First-principles data

Task: estimate the r2SCAN meta-GGA result for neodymium copper oxide (Nd4Cu2O7) (No. 12) (remark: 4f levels left out).
Answer: slope of E_g versus pressure 15.9 meV/GPa, calculated hydrostatic deformation potential of the gap (dE_g/dlnV) -1.96 eV, calculated volume deformation potential of the minimum direct band gap 0.07 eV and bulk modulus −V(∂P/∂V) 124 GPa

Q: What does r2SCAN+U give for potassium chromite (KCrO2) (No. 194)?
A: The slope of E_g versus pressure is 10.8 meV/GPa, the calculated hydrostatic deformation potential of the gap (dE_g/dlnV) is -1.39 eV, the calculated volume deformation potential of the minimum direct band gap is -1.50 eV, the fractional change in magnetic moment per fractional change in volume is 0.20 and the bulk modulus −V(∂P/∂V) is 128 GPa.

Task: estimate the r2SCAN meta-GGA result for Pr2O3 (Ia-3) (remark: 4f levels left out).
Answer: slope of E_g versus pressure 24.2 meV/GPa, calculated hydrostatic deformation potential of the gap (dE_g/dlnV) -3.11 eV, calculated volume deformation potential of the minimum direct band gap -3.04 eV and bulk modulus −V(∂P/∂V) 128 GPa

Q: What does r2SCAN meta-GGA give for CuGaCr4S8 (F-43m)?
A: The slope of E_g versus pressure is -13.4 meV/GPa, the calculated hydrostatic deformation potential of the gap (dE_g/dlnV) is 1.30 eV, the calculated volume deformation potential of the minimum direct band gap is 1.30 eV, the fractional change in magnetic moment per fractional change in volume is 0.44 and the bulk modulus −V(∂P/∂V) is 97.1 GPa.

Q: What does r2SCAN meta-GGA give for m-MgB12C2?
A: The slope of E_g versus pressure is 1.1 meV/GPa, the calculated hydrostatic deformation potential of the gap (dE_g/dlnV) is -0.27 eV, the calculated volume deformation potential of the minimum direct band gap is -0.40 eV and the bulk modulus −V(∂P/∂V) is 236 GPa.

Q: What does r2SCAN meta-GGA give for silver selenite (Ag2SeO3) (No. 14)?
A: The slope of E_g versus pressure is 2.3 meV/GPa, the calculated hydrostatic deformation potential of the gap (dE_g/dlnV) is -0.10 eV, the calculated volume deformation potential of the minimum direct band gap is -0.41 eV and the bulk modulus −V(∂P/∂V) is 44.7 GPa.

Q: What does r2SCAN+rVV10 give for barium silver telluride (BaAg6Te4) (No. 8)?
A: The slope of E_g versus pressure is -81.5 meV/GPa, the calculated hydrostatic deformation potential of the gap (dE_g/dlnV) is 3.27 eV, the calculated volume deformation potential of the minimum direct band gap is 3.27 eV and the bulk modulus −V(∂P/∂V) is 40.1 GPa.

Q: What does r2SCAN+rVV10 give for beta-hafnium nitride iodide?
A: The slope of E_g versus pressure is -12.7 meV/GPa, the calculated hydrostatic deformation potential of the gap (dE_g/dlnV) is 0.54 eV, the calculated volume deformation potential of the minimum direct band gap is -0.57 eV and the bulk modulus −V(∂P/∂V) is 42.5 GPa.

Task: estimate the r2SCAN meta-GGA result for AgAs2O6 (No. 12).
Answer: slope of E_g versus pressure -5.5 meV/GPa, calculated hydrostatic deformation potential of the gap (dE_g/dlnV) 0.68 eV, calculated volume deformation potential of the minimum direct band gap 0.35 eV, fractional change in magnetic moment per fractional change in volume -0.47 and bulk modulus −V(∂P/∂V) 124 GPa

Task: estimate the r2SCAN+rVV10 result for barium tin sulfide (BaSn3S4) (No. 6).
Answer: slope of E_g versus pressure -47.5 meV/GPa, calculated hydrostatic deformation potential of the gap (dE_g/dlnV) 1.83 eV, calculated volume deformation potential of the minimum direct band gap 1.43 eV and bulk modulus −V(∂P/∂V) 38.5 GPa

Task: estimate the r2SCAN+rVV10 result for barium silver phosphide (BaAgP) (No. 194).
Answer: slope of E_g versus pressure -4.0 meV/GPa, calculated hydrostatic deformation potential of the gap (dE_g/dlnV) 0.23 eV, calculated volume deformation potential of the minimum direct band gap -3.38 eV and bulk modulus −V(∂P/∂V) 57.5 GPa

Q: What does r2SCAN meta-GGA give for potassium gadolinium fluoride (K3GdF6) (No. 14)?
A: The slope of E_g versus pressure is 3.3 meV/GPa, the calculated hydrostatic deformation potential of the gap (dE_g/dlnV) is -0.11 eV, the calculated volume deformation potential of the minimum direct band gap is -2.77 eV, the fractional change in magnetic moment per fractional change in volume is 0.00 and the bulk modulus −V(∂P/∂V) is 32.6 GPa.

Task: estimate the r2SCAN meta-GGA result for CaAl2SiO6 (C2).
Answer: slope of E_g versus pressure 52.2 meV/GPa, calculated hydrostatic deformation potential of the gap (dE_g/dlnV) -7.72 eV, calculated volume deformation potential of the minimum direct band gap -7.87 eV and bulk modulus −V(∂P/∂V) 148 GPa

Q: What does r2SCAN+rVV10 give for BaAg2SiTe2S2 (No. 5)?
A: The slope of E_g versus pressure is -39.5 meV/GPa, the calculated hydrostatic deformation potential of the gap (dE_g/dlnV) is 1.14 eV, the calculated volume deformation potential of the minimum direct band gap is 1.14 eV and the bulk modulus −V(∂P/∂V) is 28.9 GPa.

Task: estimate the r2SCAN meta-GGA result for BaSr2MgSi2O8 (No. 164).
Answer: slope of E_g versus pressure 62.7 meV/GPa, calculated hydrostatic deformation potential of the gap (dE_g/dlnV) -6.89 eV, calculated volume deformation potential of the minimum direct band gap -6.13 eV and bulk modulus −V(∂P/∂V) 110 GPa

Q: What does r2SCAN+U give for rubidium sodium manganese fluoride (Rb2NaMnF6) (No. 139)?
A: The slope of E_g versus pressure is -11.9 meV/GPa, the calculated hydrostatic deformation potential of the gap (dE_g/dlnV) is 0.55 eV, the calculated volume deformation potential of the minimum direct band gap is 0.57 eV, the fractional change in magnetic moment per fractional change in volume is 0.04 and the bulk modulus −V(∂P/∂V) is 46.6 GPa.

Task: estimate the r2SCAN meta-GGA result for SrZnAsF (P4/nmm).
Answer: slope of E_g versus pressure 6.9 meV/GPa, calculated hydrostatic deformation potential of the gap (dE_g/dlnV) -0.41 eV, calculated volume deformation potential of the minimum direct band gap -0.41 eV and bulk modulus −V(∂P/∂V) 59.5 GPa

Task: estimate the r2SCAN meta-GGA result for lanthanum iridium fluoride (LaIrF7) (No. 14).
Answer: slope of E_g versus pressure -12.9 meV/GPa, calculated hydrostatic deformation potential of the gap (dE_g/dlnV) 0.44 eV, calculated volume deformation potential of the minimum direct band gap 0.54 eV, fractional change in magnetic moment per fractional change in volume 0.03 and bulk modulus −V(∂P/∂V) 34.3 GPa

Q: What does r2SCAN meta-GGA give for CaPt(PO4)2 (No. 147)?
A: The slope of E_g versus pressure is 24.7 meV/GPa, the calculated hydrostatic deformation potential of the gap (dE_g/dlnV) is -1.81 eV, the calculated volume deformation potential of the minimum direct band gap is -1.68 eV and the bulk modulus −V(∂P/∂V) is 73.3 GPa.

Task: estimate the r2SCAN meta-GGA result for Sr8RhSi2O14 (No. 5).
Answer: slope of E_g versus pressure -3.8 meV/GPa, calculated hydrostatic deformation potential of the gap (dE_g/dlnV) 0.36 eV, calculated volume deformation potential of the minimum direct band gap 0.36 eV and bulk modulus −V(∂P/∂V) 95.3 GPa

Task: estimate the r2SCAN meta-GGA result for BaCaLaSbO6 (No. 2).
Answer: slope of E_g versus pressure 40.9 meV/GPa, calculated hydrostatic deformation potential of the gap (dE_g/dlnV) -5.19 eV, calculated volume deformation potential of the minimum direct band gap -6.09 eV and bulk modulus −V(∂P/∂V) 127 GPa

Task: estimate the r2SCAN+rVV10 result for cesium gold selenide (CsAu3Se2) (No. 164).
Answer: slope of E_g versus pressure -181 meV/GPa, calculated hydrostatic deformation potential of the gap (dE_g/dlnV) 3.31 eV, calculated volume deformation potential of the minimum direct band gap 4.37 eV and bulk modulus −V(∂P/∂V) 18.3 GPa

Task: estimate the r2SCAN+rVV10 result for VTe (P4/nmm).
Answer: slope of E_g versus pressure -92.8 meV/GPa, calculated hydrostatic deformation potential of the gap (dE_g/dlnV) 2.12 eV, calculated volume deformation potential of the minimum direct band gap 1.79 eV, fractional change in magnetic moment per fractional change in volume 0.85 and bulk modulus −V(∂P/∂V) 22.8 GPa

Q: What does r2SCAN meta-GGA give for ruthenium tungsten selenide (RuW2Se4) (No. 2)?
A: The slope of E_g versus pressure is -13.6 meV/GPa, the calculated hydrostatic deformation potential of the gap (dE_g/dlnV) is 0.68 eV, the calculated volume deformation potential of the minimum direct band gap is 1.22 eV and the bulk modulus −V(∂P/∂V) is 49.8 GPa.

Task: estimate the r2SCAN+rVV10 result for calcium tin selenide (CaSn2Se3) (No. 71).
Answer: slope of E_g versus pressure -52.8 meV/GPa, calculated hydrostatic deformation potential of the gap (dE_g/dlnV) 2.90 eV, calculated volume deformation potential of the minimum direct band gap 2.59 eV and bulk modulus −V(∂P/∂V) 55.0 GPa

Q: What does r2SCAN meta-GGA give for SrPt4P6 (C2/c)?
A: The slope of E_g versus pressure is 1.0 meV/GPa, the calculated hydrostatic deformation potential of the gap (dE_g/dlnV) is -0.15 eV, the calculated volume deformation potential of the minimum direct band gap is -0.94 eV and the bulk modulus −V(∂P/∂V) is 154 GPa.

Task: estimate the r2SCAN meta-GGA result for Ba2Nd2Cu2Ti2O11 (P4/mmm) (remark: 4f levels left out; 4f moments left out).
Answer: slope of E_g versus pressure 6.8 meV/GPa, calculated hydrostatic deformation potential of the gap (dE_g/dlnV) -0.96 eV, fractional change in magnetic moment per fractional change in volume 0.09 and bulk modulus −V(∂P/∂V) 141 GPa

Task: estimate the r2SCAN+rVV10 result for rubidium palladium vanadium sulfide (RbPdVS4) (No. 140).
Answer: slope of E_g versus pressure -50.3 meV/GPa, calculated hydrostatic deformation potential of the gap (dE_g/dlnV) 0.92 eV, calculated volume deformation potential of the minimum direct band gap 0.70 eV and bulk modulus −V(∂P/∂V) 18.3 GPa

Q: What does r2SCAN+rVV10 give for lead magnesium chloride (PbMg2Cl6) (No. 162)?
A: The slope of E_g versus pressure is 25.6 meV/GPa, the calculated hydrostatic deformation potential of the gap (dE_g/dlnV) is -1.03 eV, the calculated volume deformation potential of the minimum direct band gap is -1.69 eV and the bulk modulus −V(∂P/∂V) is 40.3 GPa.

Q: What does r2SCAN+rVV10 give for C23H27BrO4 (No. 1)?
A: The slope of E_g versus pressure is -103 meV/GPa, the calculated hydrostatic deformation potential of the gap (dE_g/dlnV) is 1.12 eV, the calculated volume deformation potential of the minimum direct band gap is 1.20 eV and the bulk modulus −V(∂P/∂V) is 10.8 GPa.

Task: estimate the r2SCAN+U result for Na3SmMn3O3(AsO4)3 (No. 176) (remark: 4f levels left out; 4f moments left out).
Answer: slope of E_g versus pressure 2.3 meV/GPa, calculated hydrostatic deformation potential of the gap (dE_g/dlnV) -0.19 eV, calculated volume deformation potential of the minimum direct band gap 0.11 eV, fractional change in magnetic moment per fractional change in volume 0.12 and bulk modulus −V(∂P/∂V) 84.2 GPa

Task: estimate the r2SCAN meta-GGA result for Ba2WO3F4 (No. 9).
Answer: slope of E_g versus pressure 19.8 meV/GPa, calculated hydrostatic deformation potential of the gap (dE_g/dlnV) -1.26 eV, calculated volume deformation potential of the minimum direct band gap -1.30 eV and bulk modulus −V(∂P/∂V) 63.9 GPa